DFT results

formula; symmetry; functional; energy of mixing from TiGe2 and MoGe2 in the Pnma structure [meV/atom]
TiMoGe₄; Pmn2₁; PET-OMAD-S (machine-learned potential); 22.29